{"formula": "Sc2InSe", "sg": "R3m", "xc": "HSE06 hybrid DFT", "density of states within about 0.2 eV of the Fermi level [states/eV per atom]": 0.457, "mean Fermi velocity [10⁵ m/s]": 4.509}
{"formula": "Ge3Sn2SeTe4", "sg": "Imm2, no. 44", "xc": "HSE06 hybrid DFT", "volume [Å³/atom]": 29}
{"formula": "HfMoWN3", "sg": "Imm2, no. 44", "case": "at a pressure of 2.5 GPa", "xc": "r2SCAN meta-GGA", "density of states within about 0.2 eV of the Fermi level [states/eV per atom]": 0.492}
{"formula": "LuTaN2", "sg": "P63/mmc, no. 194", "xc": "optB88-vdW", "formation energy [eV/atom]": -1.9}